First-principles data

DFT (r2SCAN) gives Fe5Co3Pt2 [P4/mmm] a net magnetic moment μ of 2.1 Bohr magnetons per atom.
DFT (PBE) predicts that MnNbSi2 [P21, No. 4] has a net magnetic moment μ of 0.3 Bohr magnetons per atom.
DFT (PBE) gives CrFeB2 [I41md, No. 109] a net magnetic moment μ of 0.5 Bohr magnetons per atom.
DFT (PBEsol) gives ZrNbMn [Imma] a net magnetic moment μ of 0.0 Bohr magnetons per atom.